Calculated properties

Task: estimate the revPBE result for NbPtAl2 intermetallic (space group I-4m2, tetragonal).
Answer: ΔE_f -0.53 eV atom⁻¹

Task: estimate the PET-OMat-S (machine-learned potential) result for MnFe2Ni3 intermetallic (space group P2/m, monoclinic).
Answer: ΔE_f -0.04 eV atom⁻¹

Q: What does DFT (PBE) give for ZrMoN2 (space group P-6m2) (remark: doubtful: it includes the strain energy of another functional's geometry)?
A: The ΔE_f is -0.91 eV atom⁻¹.

Q: What does DFT (PBE) give for lithium copper aluminum nitride (Li2CuAlN2) (space group Pmn21, orthorhombic)?
A: The ΔE_f is -0.46 eV atom⁻¹.

As measured, YAlO3 (perovskite, Pnma) has a formation enthalpy of -1813.4 kJ/mol, or -3.7589 eV/atom (298 K).
Q: What does revPBE give for yttrium aluminum oxide (YAlO3) (space group I4/mcm, tetragonal) (remark: doubtful: it includes the strain energy of another functional's geometry)?
A: The ΔE_f is -3.25 eV atom⁻¹.

Q: What does LAK give for scandium indium nitride (Sc4InN5) (space group C2/m, monoclinic) (remark: doubtful: it includes the strain energy of another functional's geometry)?
A: The ΔE_f is -1.64 eV atom⁻¹.

Q: What does SevenNet-l3i5 (machine-learned potential) give for Pb2 S1 Se1 (space group P-3m1, trigonal)?
A: The ΔE_f is -0.47 eV atom⁻¹.

Task: estimate the DFT (PBEsol) result for Mg5Hg2O7 (space group R-3m).
Answer: ΔE_f -2.02 eV atom⁻¹

Task: estimate the DFT (PBE) result for Hf2SiN4 (space group Imma) (remark: doubtful: it includes the strain energy of another functional's geometry).
Answer: ΔE_f -1.16 eV atom⁻¹

Q: What does PBEsol+D3 give for C1 Ge1 Pb2 (space group Pmn21, orthorhombic) (remark: doubtful: it includes the strain energy of another functional's geometry)?
A: The ΔE_f is 0.95 eV atom⁻¹.

Q: What does MACE-MPA-0 (machine-learned potential) give for palladium platinum iodide (PdPtI4) (space group Pc, monoclinic)?
A: The ΔE_f is -0.37 eV atom⁻¹.

Q: What does PET-OMAD-S (machine-learned potential) give for scandium tantalum indium arsenide (ScTaInAs) (space group Pmmn, orthorhombic)?
A: The ΔE_f is -0.33 eV atom⁻¹.